DFT results

| compound | system | theory | remark | bond strength (BDE, 0 K) [eV] |
|---|---|---|---|---|
| dissociation of gaseous ZrCl into Zr and Cl atoms | - | ωB97M-V//ωB97X-D3(BJ) | not checked against measurements; a ground state's spin is unsure; an atom's spin-orbit lowering may be too small | 4.64 |
| the gas-phase dissociation NHSiMe3 → (CH3)2SiNH + CH3 | parent molecule: trimethylsilylaminyl radical | r2SCAN-D4//ωB97X-D3(BJ) | not checked against measurements | 1.76 |
| splitting of a free FCN molecule into neutral CF and N fragments | parent molecule: cyanogen fluoride | CCSD(T)//ωB97X-D3(BJ) | not checked against measurements | 7.14 |
| gas-phase dissociation Pt(CO)2(NCMe) → Pt(CO)(NCMe) + CO | NCMe: acetonitrile | r2SCAN-D4//ωB97X-D3(BJ) | not checked against measurements | 0.91 |